First-principles data

Calculations on CaP [P-6m2, hexagonal] with DFT-r2SCAN yield a lowest zone-centre optic mode frequency (negative when imaginary) of 175.9 1/cm, a direction-averaged lattice contribution to the thermal conductivity at 300 K of 7.797 W/(m·K), a κL perpendicular to c at 300 K of 8.462 W/(m·K), a lattice thermal conductivity parallel to c (300 K) of 6.469 W/(m·K) and a directionally averaged lattice thermal conductivity at 300 K without isotope scattering of 7.934 W/(m·K).